Bi3VO7 (space group P-1) by DD-RSH-CAM with spin-orbit coupling → theoretical excess of the least direct gap over the band gap by DD-RSH-CAM 0.02 eV
Cu3SbS3 (space group P212121, no. 19) by DD-RSH-CAM with spin-orbit coupling → theoretical excess of the least direct gap over the band gap by DD-RSH-CAM 0.21 eV
magnesium cadmium sulfide (MgCd2S3) (space group Cmc21, no. 36) by DD-RSH-CAM with spin-orbit coupling → theoretical excess of the least direct gap over the band gap by DD-RSH-CAM 0.00 eV
Li4InSbO6 (space group C2, no. 5) by DD-RSH-CAM with spin-orbit coupling → theoretical excess of the least direct gap over the band gap by DD-RSH-CAM 0.19 eV
yttrium gallium oxide (Y3GaO6) (space group Cmc21, no. 36) by DD-RSH-CAM with spin-orbit coupling → theoretical excess of the least direct gap over the band gap by DD-RSH-CAM 0.12 eV
potassium titanium oxide (K2Ti2O5) (space group C2/m, no. 12) by DD-RSH-CAM → theoretical excess of the least direct gap over the band gap by DD-RSH-CAM 0.01 eV
titanium oxide (Ti8O13) (space group R-3, no. 148) by DD-RSH-CAM → theoretical excess of the least direct gap over the band gap by DD-RSH-CAM 0.08 eV
gallium aluminum nitride (GaAl3N4) (space group Pmn21, no. 31) by DD-RSH-CAM with spin-orbit coupling → theoretical excess of the least direct gap over the band gap by DD-RSH-CAM 0.00 eV
magnesium tin oxide (MgSn2O5) (space group Cmcm, no. 63) by DD-RSH-CAM with spin-orbit coupling → theoretical excess of the least direct gap over the band gap by DD-RSH-CAM 0.18 eV
indium aluminum phosphide (In2AlP3) (space group I-4m2, no. 119) by DD-RSH-CAM with spin-orbit coupling → theoretical excess of the least direct gap over the band gap by DD-RSH-CAM 0.00 eV
Gd2S3-type Sc2O3 by DD-RSH-CAM → theoretical excess of the least direct gap over the band gap by DD-RSH-CAM 0.00 eV
monoclinic Bi2O3 by DD-RSH-CAM with spin-orbit coupling → theoretical excess of the least direct gap over the band gap by DD-RSH-CAM 0.21 eV
CuAu-ordered GaAlAs2 (space group P-4m2) by DD-RSH-CAM with spin-orbit coupling → theoretical excess of the least direct gap over the band gap by DD-RSH-CAM 0.09 eV
calcium bismuth oxide (Ca4Bi2O) (space group I4/mmm, no. 139) by DD-RSH-CAM with spin-orbit coupling → theoretical excess of the least direct gap over the band gap by DD-RSH-CAM 0.34 eV
AgZn2GaSe4 (space group I-42m) by DD-RSH-CAM with spin-orbit coupling → theoretical excess of the least direct gap over the band gap by DD-RSH-CAM 0.00 eV
Zn2GeSiN4 (space group Pmn21) by DD-RSH-CAM with spin-orbit coupling → theoretical excess of the least direct gap over the band gap by DD-RSH-CAM 0.03 eV
CaB2C6 (space group Amm2, no. 38) by DD-RSH-CAM → theoretical excess of the least direct gap over the band gap by DD-RSH-CAM 0.00 eV
Zn5Te4Se (space group Imm2) by DD-RSH-CAM with spin-orbit coupling → theoretical excess of the least direct gap over the band gap by DD-RSH-CAM 0.00 eV
lithium zinc gallium sulfide (LiZn3GaS5) (space group P1, no. 1) by DD-RSH-CAM with spin-orbit coupling → theoretical excess of the least direct gap over the band gap by DD-RSH-CAM 0.00 eV
magnesium palladium fluoride (MgPdF6) (space group R-3, no. 148) by DD-RSH-CAM with spin-orbit coupling → theoretical excess of the least direct gap over the band gap by DD-RSH-CAM 0.00 eV
Al9Si2O16(BO3) (space group Cm) by DD-RSH-CAM → theoretical excess of the least direct gap over the band gap by DD-RSH-CAM 0.11 eV
Ti3GeO8 (space group P2/m, no. 10) by DD-RSH-CAM with spin-orbit coupling → theoretical excess of the least direct gap over the band gap by DD-RSH-CAM 0.00 eV
LiSrSb (space group Pnma) by DD-RSH-CAM with spin-orbit coupling → theoretical excess of the least direct gap over the band gap by DD-RSH-CAM 0.00 eV
indium gallium phosphide (InGa2P3) (space group Cc, no. 9) by DD-RSH-CAM with spin-orbit coupling → theoretical excess of the least direct gap over the band gap by DD-RSH-CAM 0.05 eV
ZnSb2O6 (space group P42/mnm) by DD-RSH-CAM with spin-orbit coupling → theoretical excess of the least direct gap over the band gap by DD-RSH-CAM 0.00 eV
Ag2CdSiTeSe3 (space group Cm, no. 8) by DD-RSH-CAM with spin-orbit coupling → theoretical excess of the least direct gap over the band gap by DD-RSH-CAM 0.02 eV
MgCdTeS (space group R3m, no. 160) by DD-RSH-CAM with spin-orbit coupling → theoretical excess of the least direct gap over the band gap by DD-RSH-CAM 0.00 eV
α'-Sr2SiO4 (space group Pnma) by DD-RSH-CAM with spin-orbit coupling → theoretical excess of the least direct gap over the band gap by DD-RSH-CAM 0.00 eV
BaZnOS (space group Cmcm, no. 63) by DD-RSH-CAM with spin-orbit coupling → theoretical excess of the least direct gap over the band gap by DD-RSH-CAM 0.36 eV
Sr2CaBN3 (space group P4/mmm, no. 123) by DD-RSH-CAM with spin-orbit coupling → theoretical excess of the least direct gap over the band gap by DD-RSH-CAM 0.01 eV
GaGeO3 (space group P-31m, no. 162) by DD-RSH-CAM with spin-orbit coupling → theoretical excess of the least direct gap over the band gap by DD-RSH-CAM 0.05 eV
Sc2Ti2O7 (space group Fd-3m) by DD-RSH-CAM → theoretical excess of the least direct gap over the band gap by DD-RSH-CAM 0.07 eV